When a Pb atom occupying an In lattice site in LaInPo₂ (space group Amm2) (1-in-6 replacement) is calculated with PET-MAD-S 1.6 (machine-learned potential), the substitution energy is 0.20 eV.
When a Se atom occupying a P lattice site (next to 1 Al and 3 In) in ordered In₀.₇₅Al₀.₂₅P₀.₅Sb₀.₅ (space group Pm) (1-in-8 replacement) is calculated with DFT (LDA) (remark: doubtful: it includes the strain energy of another functional's geometry), the substitution energy is 0.20 eV.
We ran PET-OMat-S+D3(BJ) (machine-learned potential) on Zn substituting for In (site 5 of 5) in In5Ga3Se8 (space group P3m1) (1 in 15) and found that its substitution energy is 0.43 eV.
When a Li atom occupying a vanadium lattice site in tetragonal ZnV₂O₄ (1-in-8 replacement) is calculated with DFT-PBEsol, the substitution energy is -1.05 eV.